Computed values

When monoclinic Rh2Pt5 (C2/m) (+2% [100] uniaxial strain) is calculated with PET-OMAD-S (machine-learned potential), the atomic volume is 14.6 Å3/atom.